{"formula": "Cd3Te2Cl2", "sg": "I213", "xc": "PBEsol+D3", "enthalpy of formation [eV per atom]": -0.70}
{"formula": "La2Sc4InGa5", "sg": "I4/mmm", "xc": "r2SCAN meta-GGA", "enthalpy of formation [eV per atom]": -0.62}